Computed values

- MoTeO6 (space group Pc): r2SCAN+U total magnetic moment per atom 0.00 μB per atom
- CaHf2O7Si (space group Cmcm, no. 63): DFT (r2SCAN) total magnetic moment per atom 0.00 μB per atom